Calculated properties

DFT-r2SCAN run on amorphous InGaZnO4 of low density (4.75 g/cm³), O atom (bonded to 2 In, 1 Ga and 1 Zn; 3.80 Å from the defect) at interstitial H (charge +1; as a hydroxyl; nearest metals Zn at 2.5 Å, In at 2.6 Å, Ga at 2.6 Å, Zn at 2.6 Å and Zn at 2.8 Å) (remark: such values missed their lab check; a learned potential made the glass; includes a lasting rearrangement of the glass) finished: quadrupole coupling C_Q of ¹⁷O = 1.38 MHz, field-gradient asymmetry η = 0.56